Calculations on Ca2MnGeO6 [P21/c] with r2SCAN yield a V/N of 10.3 A^3/atom. With r2SCAN, we obtain for Li2Sc3AsS4 [R-3m] a V/N of 18.7 A^3/atom.